Calculated properties

formula & space group & case & theory & remark & result \\
\hline
Si(100)(2×1)-H, one H atop each dimer atom & - & etch step (*Si)SiF3 + F2(g) → *SiF + SiF4(g) (F2 breaking the last Si-Si back bond; once the site has reacted with 2 HF), surface unit cell of 1.18 nm² & r²SCAN+rVV10 & - & ΔZPE of reaction (separated reactants → separated products) 0.06 eV \\
CH2C(CH2)CH2O* → TMM* + O* on the Ru(10-11) surface & - & tmm: trimethylenemethane & rev-vdW-DF2 & this method missed its lab check & Ea from the adsorbed reactant 0.62 eV \\
the reaction Mo(NH2)F3* → Mo(NH)F3* + H* on Mo/N-terminated β-Mo2N(001) & - & - & r²SCAN+rVV10//rev-vdW-DF2 & the same calculation in rev-vdW-DF2 missed its lab check; may include the slab's own magnetism; the program warned about an electronic state & Ea from the adsorbed reactant 1.45 eV \\
beta-silicon nitride & P6_3/m & N vacancy defect (VN), charge 0, spin 1/2, on the N site with 3 Si at a mean 1.73 Å, about Cs symmetry, nucleus: Si with 3 N at 1.75 to 1.77 Å, 2.99 Å from the atom with the most spin & r²SCAN on HSE06 geometries & - & spin density integrated over the atom's Voronoi cell 0.099 electrons \\
Al-terminated CsCl-type NiAl(100) with an ordered adlayer of one H atom per primitive surface cell & - & p(1×1) cell & LAK + Boltzmann transport & the same calculation in r2SCAN missed its lab check on pure metals; the layer's order was imposed; the layer has no moiré or disorder to scatter from & diffuse scattering fraction 1 - p (0 for specular scattering) 0.010; Δρ·d per surface, thick-film limit 0.11 μΩ cm nm \\
one Fe atom on free-standing monolayer h-BN with a single N vacancy & - & - & rev-vdW-DF2 on r²SCAN+rVV10 geometries & not checked against measurements; leaving the opening costs more & permeation barrier through the sheet from the upper side, relative to the adsorption site where the atom lands 2.99 eV; through-layer migration barrier for an atom landing on the lower face, relative to its landing site 2.99 eV \\
AlMe2Cl adsorbed on amorphous SiO2 with 4.1 OH per nm² & - & associative (non-dissociative) adsorption at 0.69 nm⁻² & RPA+rSE@PBEsol//r²SCAN+rVV10 & not checked against measurements; one small patch, and a learned potential made the glass; counts from the monomer, though the vapour can be largely dimers; the surface is metastable, as it has a lower form & binding energy to the surface (negative if bound) -1.46 eV \\
H-precovered 4H-SiC(000-1) surface with bilayer steps, bare only where the reaction needs open sites & - & reaction H(g) + SiH3* → SiH2* + H2(g) (abstraction by a radical) at a surface Si atom at a step's edge, H bonded to a neighbouring Si, A = 2.62 nm² per cell & ωB97M-V//r²SCAN+rVV10 with a CCSD(T) cluster correction & r2SCAN+rVV10 missed its lab check on barriers; no saddle was found & effective energy barrier including the desorption step (largest climb from any state to any later state) 0.04 eV \\